Simulation summary

O vacancy near the interface between amorphous HfO2 and monolayer WSe2, HfO2 on top, at a depth of 5.2 Å in amorphous HfO2 from interface 1, 4-fold coordinated by Hf by r2SCAN+rVV10 (remark: one site in one model; a nearby site is lower; a lower state of another sort isn't counted; a lower structure may be missing; the same calculation in HSE06 missed its lab check) -> effective correlation energy U (charge +1) 0.03 eV
Al(CH3CH(CH2)CH3)(Me-amd)(ads) → Al(CH3CH(CH2)CH3)(ads) + Me-amd(ads) on RuAl(110) (Al/Ru termination), Me-amd: N,N'-dimethylacetamidinate by harmonic transition-state theory on optB88-vdW//rev-vdW-DF2 (remark: the same calculation in rev-vdW-DF2 missed its lab check on barriers) -> log10 of the forward rate constant in s⁻¹ (200 °C) 8.2, log10 of the forward rate constant in s⁻¹ (300 °C) 8.8, log10 of the forward rate constant in s⁻¹ (400 °C) 9.3, log10 of the backward rate constant in s⁻¹ (300 °C, per site at unit coverages) 10.8
a shorted capacitor of wurtzite Al0.67Sc0.33N (0001) between Pt(111) electrodes, 8 cation planes thick, ordered alloy with zigzag chains of the rarer cation, fcc Pt strained to fit the film, abrupt single-domain model, polarized from bottom to top, with one N vacancy in the outermost layer at the bottom interface, one per 55 Å², neutral cell, planes counted from the interface that the polarization points away from by r2SCAN+rVV10 (remark: not checked against measurements) -> density of states at the Fermi level in cation plane 7 0.010 per eV per cation, density of states at the Fermi level in cation plane 8 0.017 per eV per cation
NbC (Fm-3m), Mg migration by the interstitial mechanism by PBEsol on r2SCAN geometries (remark: not checked against measurements; the ideal crystal is unstable in this method) -> migration barrier (in all three dimensions) 1.56 eV, solution energy at the highest saddle (against bulk Mg) 10.36 eV
the reaction HfNI* → HfI* + N* on Hf/N-terminated HfN(100) by r2SCAN+rVV10//rev-vdW-DF2 (remark: this method puts whole depositions too far uphill) -> reaction energy (each species adsorbed separately) 2.78 eV
monoclinic Ga2O3, oxygen-site bromine, O site with 3 Ga ligands, mean bond length 1.91 Å, net spin moment 0 μB when the charge is +3 and 1 μB when it is +2 by HSE06 (remark: one charge is never the lowest (negative U)) -> mass-weighted displacement ΔQ between the charge states (+3/+2) 5.34 amu^½ Å, largest displacement of an atom between the charge states (+3/+2) 0.59 Å
bare (0001) face of beta-Si3N4, surface Si atom (bonded to 3 N, and to I of the adsorbate; 0.2 Å below the adsorbate-free surface's top heavy atom) beside reacted SiH2I2 (split into H2ISi (on N and Si) and I (on Si)), surface concentration Γ = 0.67 nm⁻² by HSE06 ΔSCF on r2SCAN+rVV10 geometries (remark: its lab check passed, but had no case like this; the surface is metastable, as it has a lower form; other products may be lower) -> core-level Si 2p3/2 binding energy (from the vacuum level of the adsorbate-free surface, calibrated to one measured line) 107.71 eV, core-level Si 2p3/2 binding-energy shift (relative to the substrate's own line) 0.89 eV
amorphous In-Ga oxide (In:Ga = 1:2), O atom (bonded to 1 In and 2 Ga at 1.87 to 2.14 Å), defect-free, quenched sample 7 by LAK on r2SCAN geometries (remark: such values missed their lab check; a learned potential made the glass) -> quadrupole coupling C_Q of ¹⁷O 5.35 MHz
a-InZnO (In:Zn = 2:1), In atom (bonded to 4 O; 3.56 Å from the defect) at an O vacancy holding one H (charge +1; as H on metal; the missing O was bonded to 4 In; nearest metals In at 1.9 Å, In at 2.4 Å, In at 2.4 Å, In at 2.8 Å and Zn at 3.5 Å) by HSE06 on r2SCAN geometries (remark: such values missed their lab check, which had only other elements; a learned potential made the glass) -> quadrupole coupling C_Q of ¹¹⁵In 387 MHz
wurtzite ZnO (P63mc), Cu on Zn's site next to Mg on Zn's site, charge +1, spin 1, about C1 symmetry, nucleus: O with 1 Cu at 1.89 Å and 3 Zn at 2.03 to 2.04 Å, 1.89 Å from the atom with the most spin by DD-PBE0 on HSE06 geometries -> isotropic ¹⁷O hyperfine coupling a -25.2 MHz, axial ¹⁷O hyperfine coupling b (A∥ = a + 2b) -20.4 MHz, quadrupole coupling eQVzz/h of ¹⁷O -5.24 MHz, net spin on the atom (in its Voronoi cell) 0.270 electrons
a-InGaO (In:Ga = 3:1), O atom (bonded to 3 In; 2.65 Å from the defect) at an O vacancy (charge +2; the missing O was bonded to 4 In; nearest metals In at 2.1 Å, In at 2.2 Å, In at 2.4 Å, In at 2.6 Å and In at 3.5 Å) by r2SCAN (remark: not checked against measurements; a learned potential made the glass; the structure isn't a minimum in HSE06; without the cell's charged background, about 0.2 eV higher per unit of positive charge; with the core hole its sign may differ) -> initial-state O 1s binding-energy shift (relative to its element's mean in the defect-free film) -0.41 eV, initial-state O 1s binding-energy shift (relative to the same atom without the defect) 0.00 eV
perovskite-type KNbO3, (111) film biaxially strained by -2%, R3m structure, pseudo-cubic cell with a ≤ b ≤ c, single domain, clamped at constant strain, 0 K by r2SCAN+rVV10 with PBEsol's Born charges and ε∞ (remark: this method missed its lab check; the cell is polar, so this may be a frozen ferroelectric's response) -> lowest principal static permittivity 38.7, middle principal static permittivity 58.1, highest principal static permittivity 58.1
a-In–Ga–Zn–O with cation ratio In:Ga:Zn = 2:3:1, In atom (bonded to 6 O; 3.50 Å from the defect) at an O vacancy with one H 2.0 Å away (charge -1; as H on metal; the missing O was bonded to 1 In and 2 Ga; the metals nearest to the vacant site are In at 1.5 Å, Ga at 2.0 Å, Ga at 2.6 Å, Zn at 3.3 Å and Ga at 3.4 Å) by r2SCAN (remark: such values missed their lab check, which had only other elements; a learned potential made the glass; it may ionize in a larger cell; metals trap two of the electrons, and in HSE06 such forms are almost never as stable as charge +1) -> quadrupole coupling C_Q of ¹¹⁵In -102 MHz, field-gradient asymmetry η 0.67
YF3(010), reaction YBr2* + F* + SiBr4(g) → YBr3* + SiFBr3(g) at a top Y atom (originally bonded to 8 F), 1.66 nm² cell by HSE06-D3(BJ)//r2SCAN+rVV10 (remark: not checked against measurements) -> reaction energy of the ligand's uptake -0.46 eV
reaction AlH(acac)* → Al(acac)* + H* on Al-terminated Ni2Al3(10-11), acac: acetylacetonate by rev-vdW-DF2 (remark: an earlier saddle may be higher) -> Al-H distance in the transition state (breaking bond) 3.44 Å, magnitude of the transition state's imaginary frequency (rigid slab) 286 cm-1, net Bader charge on the adsorbate in the transition state -2.34 e, zero-point correction to the forward barrier -0.07 eV
diamond cubic Si (Fd-3m), interstitial F next to interstitial O, net spin 1 μB at charge 0 and 0 μB at charge -1, in a metastable form at charge -1 by HISS (remark: one charge is never the lowest (negative U); one charge would lose its carrier to a band; this method missed its lab check) -> transition level above valence band (0/-1) 1.53 eV, transition level below conduction band (0/-1) -0.11 eV
cubic BeSe (F-43m), pure shear stress on the (111) plane in the [1-10] direction by PBEsol -> true shear stress (at 1.4% shear strain) 0.63 GPa, true shear stress (at 3.5% shear strain) 1.56 GPa, true shear stress (at 7% shear strain) 3.06 GPa, true shear stress (at 10.5% shear strain) 4.44 GPa, true shear stress (at 14% shear strain) 5.68 GPa, true shear stress (at 17.5% shear strain) 6.73 GPa
a Si vacancy near the interface of Al2O3 on 4H-SiC(0001), 5.9 Å into the 4H-SiC from interface 1, the Si face, (0001), of 4H-SiC against Al2O3, at a site bonded to 4 C by HSE06 (remark: one site in one model) -> net spin moment (charge state -1) 3 μB, shortest distance across the vacancy, C-C (charge state -1) 3.29 Å, largest Hirshfeld spin of one atom, on C (charge state -1) 0.49 μB
N dangling bond plus added F (two Si back-bonds) near the Si3N4/GaN polar-face interfaces, depth 1.8 Å in a-Si3N4 from interface 2 with the N face (000-1) of GaN by HISS (remark: one site in one model; a metastable level in HSE06; a lower structure may be missing; the passivant doesn't stay bonded at the defect; the defect moves or rebonds away from this site; the carrier is trapped on other atoms nearby; the same calculation in HSE06 missed its lab check) -> transition level above valence band of GaN (+1/-1) 1.08 eV
amorphous Na2Si2O5 network, reaction Na-O + H2 → Na-H + H-O of one molecule with one Na-O bond, for cleavage of one typical Na–O bond of length 2.24 Å, Na center bound to 5 O, departing O bound to 1 Si and 3 Na, angles at O of 86°, 116° and 120° to the bond by r2SCAN+rVV10 (remark: a learned potential made the glass; other bonds change too; rough, as the saddle's unstable mode wasn't resolved; the attacked bond doesn't fully break; includes a lasting rearrangement of the glass) -> zero-point correction to the transition-state energy (relative to the free gas and the empty glass) 0.09 eV
SiMe3Cl adsorbed on GaAs(110), with one OH on each top Ga and one H on each top As, adsorbed as the whole molecule, 0.74 per square nanometre by r2SCAN+rVV10 (remark: the surface is metastable, as it has a lower form; at best metastable, as a reacted form is lower in r2SCAN+rVV10) -> net Bader charge on the adsorbate 0.01 e, vacuum level shift on adsorption -0.25 eV
low quartz (SiO2), pair made of silicon-site arsenic and silicon-site aluminum, total spin moment of 0 μB in the 0 charge state and 1 μB in the -1 charge state by r2SCAN + one-dimensional multiphonon theory with HSE06 coupling (remark: one charge is never the lowest (negative U); the carrier changes its orbital on the way; from an extrapolated curve; such values missed their lab check badly, and real capture can be far faster) -> direct multiphonon capture cross-section at 300 K (electron capture at charge 0) 8.9e-15 cm²
cubic RhAl (Pm-3m), random substitution of aluminum by magnesium, Al-site fraction 50%, overall site fraction 25.0/100 by PBEsol -> root-mean-square displacement of the atoms from their lattice sites 0.06 Å, largest principal strain against the perfect crystal at equal volume (in any cell, uncertain by up to 2 points) 0.2 %
clean In0.5Ga0.5As(110) surface, etch step (*As)(*Br)GaBr2 → the surface without it + GaBr3(g) (GaBr3 leaving; once the site has reacted with 3 Br2), computational cell spanning 1.46 nm² in the surface plane by RPBE//r2SCAN+rVV10 (remark: not checked against measurements; no saddle was found; the alloy is an ordered stand-in) -> activation barrier -0.24 eV, overall barrier (largest rise from any state to a later one, desorption included) 0.00 eV
4H-SiC, pair made of a carbon monovacancy and silicon-site magnesium, 4H polytype, charge -2, on the C site with 4 Si at 1.88 to 1.90 Å and the Si site with 4 C at 1.88 to 1.89 Å, atom: Si with 3 C at 1.90 to 1.93 Å, 1.9 Å from the defect by r2SCAN (remark: the vacancy's electrons may be shared out unevenly) -> Bader charge of Si (ground state) 1.56 e, change in the Bader charge of Si (from the perfect crystal) -1.17 e
a-InGaZnO4 obtained at a quenching rate of 270 K ps⁻¹, O atom (neighbours Zn at 1.98 Å (which has 4 O), Zn at 2.11 Å (3 O), In at 2.13 Å (6 O), In at 2.16 Å (5 O); 2.82 Å from the defect) at an O vacancy (charge 0; the missing O was bonded to 2 In and 1 Zn; nearest metals Zn at 1.7 Å, In at 1.8 Å, In at 2.3 Å, Ga at 3.2 Å and Ga at 3.2 Å), 1 eV broadening, energies calibrated against the measured ZnO peak by r2SCAN with half a core hole (remark: such values missed their lab check; a learned potential made the glass) -> onset of the O K-edge absorption (where the cross-section reaches 0.25 Mb) 531.31 eV, centroid of the O K-edge absorption (over 528 to 548 eV) 538.38 eV, peak energy of the O K-edge absorption (1st of 2 peaks) 533.8 eV, peak energy of the O K-edge absorption (2nd of 2 peaks) 538.4 eV
a-In–Ga–Zn–O with cation ratio In:Ga:Zn = 3:1:1, Ga atom (neighbours O at 1.86, 1.88, 1.95, 1.97 and 2.12 Å; nearest metal In at 2.97 Å; 2.2 Å from the defect) at an O vacancy (charge +2; the missing O was bonded to 1 In and 2 Ga; nearest metals Ga at 2.1 Å, Ga at 2.2 Å, In at 2.8 Å, In at 3.4 Å and In at 3.5 Å) by r2SCAN ΔSCF (remark: not checked against measurements; a learned potential made the glass; without the cell's charged background, about 0.2 eV higher per unit of positive charge) -> core-level Ga 2p binding-energy shift (relative to its element's mean in the defect-free film) 0.09 eV
a-GaZnO (Ga:Zn = 5:1), Ga atom (with a share of the trapped electrons; neighbours O at 1.84, 1.89 and 1.93 Å; nearest metal Ga at 2.39 Å; 2.46 Å from the defect) at an O vacancy holding one H (charge -1; as H on metal; the missing O was bonded to 3 Ga; nearest metals Ga at 1.9 Å, Ga at 2.0 Å, Ga at 2.5 Å, Ga at 2.9 Å and Zn at 3.0 Å) by r2SCAN (remark: not checked against measurements; a learned potential made the glass; metals trap two of the electrons; includes a lasting rearrangement of the glass; without the cell's charged background, about 0.2 eV higher per unit of positive charge; with the core hole its sign may differ) -> initial-state Ga 1s binding-energy shift (relative to its element's mean in the defect-free film) -0.56 eV, initial-state Ga 1s binding-energy shift (relative to the same atom without the defect) -0.31 eV
uncovered (111) face of copper, W atom (bonded to 5 Cl, and to 3 Cu of the surface) of intact adsorbed WCl5, surface concentration Γ = 1.14 nm⁻² by PBEsol ΔSCF on r2SCAN+rVV10 geometries (remark: its lab check passed, but had no case like this; may be in another magnetic state; its calibration, in a metal, may not carry over; less sure for a transition metal in a compound) -> core-level W 4f7/2 binding energy (from the Fermi level, calibrated to one measured line) 31.76 eV
SiFI2* → SiFI* + I* on the Si-terminated Mo5Si3(110) surface by harmonic transition-state theory on r2SCAN+rVV10//rev-vdW-DF2 (remark: the same calculation in rev-vdW-DF2 missed its lab check on barriers; further bonds break past the saddle) -> log10 of the forward rate constant in s⁻¹ (200 °C) 11.4, log10 of the forward rate constant in s⁻¹ (300 °C) 11.6, log10 of the forward rate constant in s⁻¹ (400 °C) 11.7, log10 of the backward rate constant in s⁻¹ (300 °C, per site at unit coverages) 1.8
dissociation of adsorbed CH3CH2OH into adsorbed CH2CH2OH and H on Ir(111) with 1.9 preadsorbed Cp ligands per nm², 1.61 nm² of surface per periodic cell by harmonic transition-state theory on optB88-vdW//rev-vdW-DF2 (remark: the same calculation in rev-vdW-DF2 missed its lab check on clean surfaces' barriers; the layer has a lower arrangement that the search missed; any barrier to entering the layer is left out) -> log10 of the reaction probability per collision from the gas (300 °C, if the layer doesn't block it) -5.7
isolated Co adatom on Zn(0001) at an A step (square microfacet) by transition-state theory on r2SCAN+rVV10 (remark: this method missed its lab check on barriers; the adatom is metastable, as it's lower once it enters or rearranges the surface) -> rate per path of hopping along the step's foot (25 °C) 2.1e+09 s⁻¹, rate per path of hopping along the step's foot (100 °C) 9.7e+09 s⁻¹, rate per path of hopping along the step's foot (250 °C) 5.7e+10 s⁻¹, rate per path of hopping along the step's foot (400 °C) 1.5e+11 s⁻¹